Computed values

When C15 HfV₂ is calculated with PBE (remark: doubtful), the density of states at the Fermi level is 2.544 states/eV per atom.
We ran LAK on IrPtSi₂ (space group Pmn2₁) (in the IrNiSi₂ lattice) and found that its density of states at the Fermi level is 0.114 states/eV per atom.
When NbMn (space group Cmmm) is calculated with PBE, the density of states at the Fermi level is 1.172 states/eV per atom, the mean Fermi velocity is 3.787 10⁵ m/s, the spin polarisation near the Fermi level is 42.24 %, the shear modulus (Hill average) is 65.66 GPa, the Young's modulus (Hill average) is 175.7 GPa and the largest spin moment on one atom is 0.968 μB.
When vanadium monoboride (space group Fm-3m) is calculated with LDA, the density of states at the Fermi level is 0.264 states/eV per atom and the mean Fermi velocity is 4.369 10⁵ m/s.
When Ca₂TiRuO₆ (space group I4/m) (in the Sr₂TiRuO₆ lattice) is calculated with PBE, the density of states at the Fermi level is 0.271 states/eV per atom, the spin polarisation near the Fermi level is -100 % and the largest spin moment on one atom is 1.079 μB.
When L12 Pt3In (space group Pm-3m) (+1.6% biaxial strain in the (111) plane) is calculated with PBE, the density of states at the Fermi level is 0.863 states/eV per atom, the mean Fermi velocity is 3.692 10⁵ m/s, the energy relative to the unstrained cell is 8.054 meV/atom and the mean in-plane stress, positive in tension is 4.597 GPa.
We ran PBEsol on FePdAgIn (space group F-43m) (at 2 GPa) and found that its density of states at the Fermi level is 0.696 states/eV per atom, its mean Fermi velocity is 4.017 10⁵ m/s, its spin polarisation near the Fermi level is -53.54 % and its largest spin moment on one atom is 3.051 μB.
We ran PBE on layered LiTiO2 (space group R-3m) (+1.6% uniaxial strain along [1-100]) and found that its density of states at the Fermi level is 0.404 states/eV per atom, its mean Fermi velocity is 4.231 10⁵ m/s and its uniaxial stress, positive in tension is 3.996 GPa.
We ran PBEsol on NiCuAl (space group P3m1) ((10-10) plane strained biaxially by +3.6%, remaining dimensions unchanged) and found that its density of states at the Fermi level is 0.525 states/eV per atom, its mean Fermi velocity is 5.057 10⁵ m/s, its energy relative to the unstrained cell is 31.09 meV/atom and its mean in-plane stress, positive in tension is 10.55 GPa.
We ran PBEsol on Pd₃Cd₃P₂ (space group Pm) and found that its density of states at the Fermi level is 0.456 states/eV per atom.
When SrPbZrNbO₆ (space group I-4) is calculated with PBEsol, the density of states at the Fermi level is 0.338 states/eV per atom.
We ran LDA on gold (space group Fm-3m) and found that its density of states at the Fermi level is 0.279 states/eV per atom, its mean Fermi velocity is 13.44 10⁵ m/s, its shear modulus (Hill average) is 26.32 GPa, its Young's modulus (Hill average) is 75.53 GPa, its elastic constant C11 is 212.3 GPa and its elastic constant C12 is 183.4 GPa. Experimentally, it has a shear modulus of 28.5 GPa (polycrystal, hard-drawn), a Young's modulus of 79 GPa (annealed), a C11 of 192.9 GPa (single crystal) and a C12 of 157 GPa (fcc, single crystal, 298 K).